{"compound": "K2CePd3S6", "space_group": "Fmmm", "method": "r²SCAN+rVV10", "effective electron mass in the a direction [m_e]": 7.1, "conduction-band effective mass along c [m_e]": 7.1}
{"compound": "Ag12Ga3Sn", "space_group": "P4/mmm", "method": "DFT-r2SCAN", "mean Bader charge on silver atoms [e]": -0.08, "mean Bader charge on gallium atoms [e]": 0.25, "mean Bader charge on tin atoms [e]": 0.26}
{"compound": "Ni4Sn3Sb9", "space_group": "Cm", "system": "119Sn Mössbauer spectrum", "method": "DFT-r2SCAN", "mean isomer shift δ with respect to CaSnO3 or SnO2 [mm/s]": 2.26}
{"compound": "RbRhAs", "space_group": "P4/nmm", "method": "r²SCAN+rVV10", "D(EF) [per eV per atom]": 0.55}
{"compound": "Pt3TeS8", "space_group": "R-3m", "method": "r²SCAN+rVV10", "mean atomic volume [Å³ per atom]": 21}
{"compound": "Tl2ZrW3O12", "space_group": "R-3m", "method": "DFT-r2SCAN", "DOS effective mass md* of the conduction band [m_e]": 5.9, "effective DOS Nc (T = 300 K) [per cm³]": 3.6e+20, "energy separation to the next conduction band [eV]": 0.00, "mh [m_e]": 2.7, "DOS effective mass m*_DOS (holes) [m_e]": 11, "valence band effective density of states Nv at 300 K [per cm³]": 8.6e+20}
{"compound": "La2IrAuC", "space_group": "P4/mmm", "method": "DFT-r2SCAN", "modulus of rigidity [GPa]": 43.0, "elastic modulus (E) [GPa]": 114, "Poisson ratio": 0.32, "crystallographic density Dx [g/cm^3]": 10.1, "bulk modulus (K) [GPa]": 102, "universal anisotropy": 3.1}
{"compound": "Tb3Mn2C6", "space_group": "P6_3/m", "method": "DFT-r2SCAN", "mean Bader charge on terbium atoms [e]": 1.72, "mean Bader charge on manganese atoms [e]": 0.69, "mean Bader charge on carbon atoms [e]": -1.09}